A pair made of N at the O position and La at the Zr position in baddeleyite (zirconium(IV) oxide) (charge +3, spin 1/2, on the O site with 3 Zr at a mean 2.09 Å, about C1 symmetry, nucleus: Zr with 7 O at 2.02 to 2.30 Å and 1 N at 2.58 Å, 2.58 Å from the atom with the most spin) was studied in r2SCAN on HSE06 geometries (remark: the sign means little, as η is near 1), where its ⁹¹Zr quadrupole coupling constant CQ equals -36.0 MHz. Within DD-PBE0 on HSE06 geometries, a pair made of W at the Hf position and N at the O position in hafnium zirconate in Pc, no. 7 (polar orthorhombic phase, Hf and Zr in alternate (001) planes, charge 0, spin 1/2, on the O site with 2 Hf and 1 Zr at a mean 2.11 Å, about C1 symmetry, nucleus: Zr with 7 O at 2.04 to 2.28 Å, 3.4 Å from the atom with the most spin) (remark: not checked against measurements) is found to have a ⁹¹Zr quadrupole coupling constant CQ of -21.8 MHz.